DFT results

Within r2SCAN meta-GGA, MoSc₂Ba₃O₉ (space group P-3m1) is found to have a frequency of the most intense Raman mode of 781 1/cm, a percentage share of the strongest Raman line in the spectrum's area of 51, a scattering efficiency per unit path length and solid angle of the strongest Raman peak of 710 ×10⁻⁹ per cm per sr, a Raman scattering efficiency integrated over the whole spectrum of 1400 ×10⁻⁹ per cm per sr and a ⟨ε∞⟩ of 4.82.